DFT results

Task: estimate the rev-vdW-DF2 result for SiH2I2(ads) → SiH2I(ads) + I(ads) on Si-terminated NiSi2(111), PF3-precovered at 1.7 nm⁻² (supercell area of 1.15 nm²) (remark: this method missed its lab check on clean surfaces' barriers; an adsorbed state may be short-lived; only an estimate, as no saddle converged).
Answer: activation barrier from the adsorbed reactant 0.12 eV and reverse activation barrier from the separately adsorbed products 1.38 eV

Q: What does RPBE//rev-vdW-DF2 give for the elementary step CHCHCHCHCH* + * → CHCHCCHCH* + H* on Rh(100)?
A: The activation barrier from the adsorbed reactant is 0.18 eV.

Task: estimate the rev-vdW-DF2 result for the reaction Ti(CH3)Cl3* → Ti(CH3)Cl2* + Cl* on Si-terminated C54-TiSi2(111) precovered with 8.8 CH3 per nm² (1.36 nm² cell) (remark: this method missed its lab check on clean surfaces' barriers; the surface itself rearranges; an adsorbed state may be short-lived; it may split as it lands; the barrier may be too high, as the path starts above the reactants' lowest state; the layer rearranges into a higher form than its reference, and a lower one may exist; may include a further rebuilding of the surface).
Answer: activation barrier from the adsorbed reactant 2.00 eV

Q: What does r2SCAN+rVV10//rev-vdW-DF2 give for the reaction CH* → C* + H* on Si-terminated tetragonal WSi2(112) precovered with 12.1 O per nm² (supercell area of 1.24 nm²) (remark: the same calculation in rev-vdW-DF2 missed its lab check on clean surfaces' barriers; the surface itself rearranges; the layer rearranges into a higher form than its reference, and a lower one may exist; may include a further rebuilding of the surface)?
A: The activation barrier from the adsorbed reactant is 0.86 eV, the reverse activation barrier from the separately adsorbed products is 0.39 eV and the energy of the transition state less that on the clean surface, both relative to the gas is -0.33 eV.

Task: estimate the r2SCAN+rVV10//rev-vdW-DF2 result for the decomposition CH2C(C)CH* → CH2CC* + CH* on CuAl(001) in its η2 phase (Al/Cu-terminated, axes b < c < a) (remark: the same calculation in rev-vdW-DF2 missed its lab check).
Answer: activation barrier from the adsorbed reactant 1.37 eV

Q: What does r2SCAN+rVV10//rev-vdW-DF2 give for the step in which adsorbed cyclo[CH(CH3)CH2CH2CH2CH2] gives up H to the Al-terminated ZrAl3(110) surface of the D0_23 phase, leaving cyclo[C(CH3)CH2CH2CH2CH2]* (remark: the same calculation in rev-vdW-DF2 missed its lab check)?
A: The activation barrier from the adsorbed reactant is 1.44 eV and the energy of the transition state relative to the gas-phase reactant is 0.98 eV.

Task: estimate the optB88-vdW//rev-vdW-DF2 result for the reaction Hf(HCl)Cp2NCl* → HfCp2NCl* + HCl* on Hf/N-terminated HfN(100) (remark: the same calculation in rev-vdW-DF2 missed its lab check; a reactant or product has no intact minimum).
Answer: activation barrier from the adsorbed reactant 0.00 eV

Task: estimate the RPBE//rev-vdW-DF2 result for the reaction Ni(tmeda)Cl2* → Ni(CH3N(CH2)CH2CH2N(CH3)CH3)Cl2* + H* on Al/Ni-terminated NiAl(110) precovered with 3.0 CH3CH(CH2)CH3 per nm² (1.64 nm² cell, tmeda: tetramethylethylenediamine) (remark: the barrier may be far too high, as the path may not begin at the reactant's lowest pose; the barrier may be too low, as DFT didn't follow the whole path; may be bound too weakly, as this method favours another spin; the reactant is unbound in this method, so this means little).
Answer: activation barrier from the adsorbed reactant 3.10 eV

Task: estimate the RPBE//rev-vdW-DF2 result for the decomposition of surface-bound RhCl(CO)2 to surface-bound Rh(CO)2 and Cl on Si-terminated MnP-type RhSi(011) (b < a < c) bearing a H precoverage of 12.6 per nm² (supercell area of 1.58 nm²) (remark: the layer rearranges into a higher form than its reference, and a lower one may exist; it may split as it lands).
Answer: activation barrier from the adsorbed reactant 0.71 eV

Q: What does rev-vdW-DF2 give for the reaction Al(CH3CH(CH2)CH3)(Cp)* → Al(CH3CH(CH2)CH3)* + (Cp)* on Al/Cu-terminated θ-CuAl2(101) (remark: this method missed its lab check)?
A: The activation barrier from the adsorbed reactant is 0.24 eV.

Task: estimate the rev-vdW-DF2 result for the reaction PF3* → PF2* + F* on Co/Si-terminated CoSi2(110) (remark: this method missed its lab check).
Answer: activation barrier from the adsorbed reactant 0.87 eV and energy of the transition state relative to the gas-phase reactant -0.58 eV

Q: What does RPBE//rev-vdW-DF2 give for surface decomposition of SiClI3* to SiClI2* + I* on the Si termination of Mo5Si3(110)?
A: The activation barrier from the adsorbed reactant is 1.12 eV and the energy of the transition state relative to the gas-phase reactant is 0.48 eV.

Q: What does RPBE//rev-vdW-DF2 give for the reaction Mo(acac)3* → Mo(CH3C(O)CC(CH3)O)(acac)2* + H* on Mo(110) precovered with 3.4 C2H5 per nm² (1.75 nm² cell, acac: acetylacetonate) (remark: the reactant is unbound in this method, so this means little)?
A: The activation barrier from the adsorbed reactant is 0.16 eV.

Task: estimate the optB88-vdW//rev-vdW-DF2 result for the reaction Al(CH3)2Cl* → Al(CH3)2* + Cl* on Al-terminated Ni2Al3(10-11) (remark: the same calculation in rev-vdW-DF2 missed its lab check).
Answer: activation barrier from the adsorbed reactant 0.28 eV and energy of the transition state relative to the gas-phase reactant -1.48 eV

Task: estimate the rev-vdW-DF2 result for the surface reaction RuH2(PF3)4(a) → RuH2(PF3)3(a) + PF3(a) on Al-terminated RuAl(100) with H preadsorbed at 13.6 atoms nm⁻² (supercell area of 1.61 nm²) (remark: this method missed its lab check on clean surfaces' barriers; an adsorbed state may be short-lived; it may split as it lands; only an estimate, as no saddle converged).
Answer: activation barrier from the adsorbed reactant 0.53 eV

Task: estimate the optB88-vdW//rev-vdW-DF2 result for the reaction [CH3][N]1[Si]2[N]([CH3])[C]12[CH3]* → cyclo[C(CH3)N(CH3)SiN(CH3)]* on Ni/Si-terminated NiSi(010) (axes b < a < c) (remark: the same calculation in rev-vdW-DF2 missed its lab check; further bonds break past the saddle).
Answer: activation barrier from the adsorbed reactant 0.31 eV